DFT results

gaseous SiMe3Br, name: bromotrimethylsilane by B2GP-PLYP-D3(BJ)//ωB97X-D3(BJ) (remark: not checked against measurements) -> vertical IE 10.09 eV, adiabatic ionization energy 9.69 eV
gaseous AsOI, name: iodooxoarsenic by ωB97M-V//ωB97X-D3(BJ) (remark: not checked against measurements) -> vertical IE 9.93 eV, adiabatic ionization energy 9.43 eV, EA_adiab 2.00 eV